transition-state theory on r2SCAN+rVV10 run on amorphous Si3N4 with 4.3×10¹⁴ cm⁻² NH2 and 4.3×10¹⁴ cm⁻² NH, H2O adsorbed on a full inhibitor layer of octylphosphonic acid (bound by OctPO3H2 + NH2* → PC8H18O3* + NH3; 4.3 per nm²), supercell area 1.16 nm², p_gas = 10 Pa (remark: this method missed its lab check on layers' densities and losses; one patch of a glass that a learned potential made; the slab has a lower form) finished: log10 of the equilibrium fractional coverage by the intact molecule, ignoring reactions (250 °C) = -10.4
r2SCAN+rVV10 run on a-SiO2 with a surface OH coverage of 4.1 per nm², reaction C8H18O3P* + H2O → OctPO3H2 + OH* at a full inhibitor layer of octylphosphonic acid (bound by OctPO3H2 + OH* → PC8H18O3* + H2O; 4.1 per nm²), A = 1.45 nm² per cell (remark: this method missed its lab check on layers' densities and losses; one patch of a glass that a learned potential made; the reference surface relaxed to a lower form; the slab has a lower form) finished: reaction energy (from the separated reactants to the adsorbed products) = -0.35 eV, reaction energy (from the separated reactants to the separated products) = 1.17 eV, desorption energy of the gaseous product = 1.52 eV
r2SCAN+rVV10 run on clean (111) surface of copper, HfCl4 adsorbed on a full inhibitor layer of phenol (bound by phenol → C6H5O* + ½ H2; 4.7 per nm²), A = 1.48 nm² per cell (remark: not checked against measurements) finished: molecular adsorption energy (negative if bound) = -0.39 eV
transition-state theory on rev-vdW-DF2//r2SCAN+rVV10 run on amorphous WO3 with 4.1 OH/nm² (model of the native oxide on W), MoCl5 adsorbed on a full inhibitor layer of 3-hexyne (bound by hexyne + H* → C6H11*; 2.7 per nm²), less one molecule per cell,, A = 1.46 nm² per cell (remark: not checked against measurements; one patch of a glass that a learned potential made; with estimated vibrations) finished: log10 of the rate constant of molecular desorption in s⁻¹ (250 °C) = 12.2
transition-state theory on HSE06-D3(BJ)//r2SCAN+rVV10 run on a-HfO2 with a surface OH coverage of 6.7 per nm², tetrakis(dimethylamido)hafnium adsorbed on a full inhibitor layer of HCOOH (bound by HCOOH + OH* → CHO2* + H2O; 6.7 per nm²), less one molecule per cell,, supercell area 1.19 nm², p_gas = 10 Pa (remark: not checked against measurements; one patch of a glass that a learned potential made; with estimated vibrations) finished: log10 of the equilibrium fractional coverage by the intact molecule, ignoring reactions (250 °C) = -8.4
transition-state theory on rev-vdW-DF2//r2SCAN+rVV10 run on amorphous Ta2O5 with 4.7 OH per nm², carrying the product of O-H* + RuCpEt(CO)2 → O-Ru(C5H5)(CO)2* + C2H6, reaction Ru(C5H5)(CO)2* + H2 → RuH(CO)2* + CpH, 1.27 nm² cell, gas at 10 Pa (remark: not checked against measurements; a higher saddle may lie on the way; one patch of a glass that a learned potential made; the slab has a lower form) finished: log10 of the rate constant of the reaction from the adsorbed state in s⁻¹ (250 °C) = -1.9
rev-vdW-DF2//r2SCAN+rVV10 run on clean TiN(100) surface, reaction Mo(CO)6 → Mo(CO)5* + CO* at a full inhibitor layer of pyrrole (bound by pyrrole → C4H4N* + ½ H2; 3.9 per nm²), A = 1.78 nm² per cell (remark: not checked against measurements; the inhibitors move aside, over an unknown barrier) finished: reaction energy (from the separated reactants to the adsorbed products) = 0.63 eV
rev-vdW-DF2//r2SCAN+rVV10 run on bare W(110), H2 adsorbed on a full inhibitor layer of 1-hexyne (bound by BuCCH → C6H9* + ½ H2; 5.4 per nm²), 1.48 nm² cell (remark: r2SCAN+rVV10 missed its lab check on layers' densities and losses) finished: molecular adsorption energy (negative if bound) = 0.01 eV
optB88-vdW//r2SCAN+rVV10 run on clean (0001) surface of ruthenium, reaction [C8H18O3P]H* + Ru(EtCp)2 → [C8H18O3P]Ru(EtCp)* + EtCpH (Ru(EtCp)2 = bis(ethylcyclopentadienyl)ruthenium) at a full inhibitor layer of octylphosphonic acid (bound by OctPO3H2 → PC8H18O3* + ½ H2; 5.7 per nm²), less one molecule per cell,, A = 1.57 nm² per cell (remark: not checked against measurements; a higher saddle may lie on the way; an inhibitor lifts off the surface, over an unknown barrier; an unconfirmed saddle; the reference layer relaxed to a lower form) finished: transition-state energy (relative to the separated reactants) = 2.58 eV, activation barrier (from the adsorbed state) = 3.52 eV
r2SCAN+rVV10 run on clean (111) surface of platinum, tetrakis(dimethylamido)hafnium adsorbed on a full inhibitor layer of pyridine (bound by pyridine → C5H4N* + ½ H2; 4.2 per nm²), less one molecule per cell,, A = 1.67 nm² per cell finished: shortest distance from the molecule's Hf to an inhibitor's H = 3.11 Å, height of the precursor's Hf above the undisturbed layer's top heavy atom = 1.5 Å, net Bader charge of the adsorbed molecule = -0.02 e
transition-state theory on optB88-vdW//r2SCAN+rVV10 run on bare TiC(100), reaction C4H9S* → C4H9* + S* at a full inhibitor layer of butanethiol (bound by BuSH → C4H9S* + H*; 2.5 per nm²), 1.21 nm² cell (remark: r2SCAN+rVV10 missed its lab check on layers' densities and losses; a product that is written as adsorbed lies loose; the loss may only thin the layer; the product can fall back, so it assumes a further step that takes 1 s; the products may lie far above their lowest places; with estimated vibrations) finished: log10 of the net rate per site in s⁻¹, ignoring competing reactions (150 °C) = -4.3, log10 of the net rate per site in s⁻¹, ignoring competing reactions (250 °C) = -3.3, log10 of the net rate per site in s⁻¹, ignoring competing reactions (350 °C) = -2.6, log10 of the net rate per site in s⁻¹, ignoring competing reactions (450 °C) = -2.1
rev-vdW-DF2//r2SCAN+rVV10 run on amorphous MoO3 with 4.1 OH per nm² (a model of molybdenum's native oxide), reaction Ru(tmm)(CO)3 → Ru(tmm)(CO)2* + CO (Ru(tmm)(CO)3 = tricarbonyl(trimethylenemethane)ruthenium) at a full inhibitor layer of pyridine (bound by pyridine → C5H4N* + H*; 2.0 per nm²), 1.46 nm² cell (remark: not checked against measurements; a structure isn't fully relaxed; its electronic state is in doubt; one patch of a glass that a learned potential made) finished: activation barrier (from the adsorbed state) = 1.68 eV